Computed values

Ag4HgGe2S7 in Cc, Ge on Hg's site; r²SCAN with HSE06 band edges (remark: further charges may be stable); zero-phonon transition energy for electron capture by the q = +2 defect 0.87 eV; relaxation energy for electron capture in charge state +2 0.60 eV; mean phonon energy of the q → q − 1 electron-capture transition with q = +2 24 meV; Huang–Rhys factor (lower bound) for electron capture in the +2 charge state 24.6; classical electron capture barrier ΔE$_{b}$ (initial charge +2) 0.03 eV
alpha-quartz germanium dioxide in P3$_{1}$21, Si$_\text{Ge}$-P$_\text{Ge}$; r2SCAN meta-GGA (remark: P_Ge–Si_Ge(-1) has rearranged away from the named sites; the host may rearrange around P_Ge–Si_Ge(-1); the host may rearrange around P_Ge(-1)); association energy for P$_\text{Ge}^{1-}$ + Si$_\text{Ge}^{0}$ -> (P$_\text{Ge}$–Si$_\text{Ge}$)$^{1-}$ (positive means attraction) 0.01 eV
Ag2ZnSnS4 in I-42m, Ag vacancy; DD-RSH-CAM (remark: further charges may be stable); (1-/1+) level relative to the valence band maximum 0.40 eV; (1-/1+) level's depth below the conduction band minimum 1.38 eV
Ca3IrO6 in P21/c, (001) surface, ending in O over 2 Ca, from the bulk band edges; HSE06 hybrid DFT; electron affinity χ 3.73 eV
Sr2FeNbO6 in Fm-3m, (110) surface, ending in half a plane of O over Sr2FeNbO2, from the bulk band edges; HSE06 hybrid DFT; electron affinity χ 3.84 eV
(2$\bar{1}$$\bar{1}$5)-oriented InS$_{3}$Si surface in P$\bar{3}$1m, outermost layer 3 S (out of In$_{2}$S$_{6}$), subsurface Si, In$_{2}$S$_{3}$ (out of In$_{2}$S$_{6}$) and Si, from the bulk band edges; HSE06 hybrid DFT; VBM depth below vacuum 6.65 eV
TmCd3 in Cmcm, (001) surface, ending in TmCd3 over TmCd3; r2SCAN meta-GGA; surface formation energy 0.93 J m-2
alpha-lead(II) oxide, O$_\text{i}$; DD-RSH-CAM (remark: further charges may be stable); (2-/0) level relative to the valence band maximum 1.73 eV; (2-/0) level's depth below the conduction band minimum 0.64 eV
SnS$_{2}$ (tin disulfide) in R$\bar{3}$m, Ga$_\text{Sn}$, site 6c at 0 0 0.44; r²SCAN+rVV10 with HSE06 band edges; full width at half maximum of the emission band at 300 K for electron capture at charge 0 0.40 eV
V$_{2}$O$_{5}$ (vanadium pentoxide) in C2/m, (311) slab, outermost layer a half-occupied layer of O, subsurface V, a half-occupied layer of O and O, from the bulk band edges; HSE06 hybrid DFT; VBM depth below vacuum 9.32 eV
(021)-oriented Au$_{3}$Hf surface in Pmmn, outermost layer Au3Hf, subsurface Au3Hf; r2SCAN meta-GGA; azimuthally averaged tensile surface stress 1.8 N/m
(10$\bar{1}$)-oriented Ag$_{2}$BaS$_{2}$Se$_{2}$Sn surface in C2, outermost layer SeS, subsurface Ag, from the bulk band edges; HSE06 hybrid DFT; VBM depth below vacuum 5.07 eV